DFT results

Within DFT (LDA), a neutral Se vacancy in Cd6SSe2Te3 (C222) (24-atom cell, from the pure elements) (remark: doubtful: it includes the strain energy of another functional's geometry) is found to have a formation energy of 3.02 eV.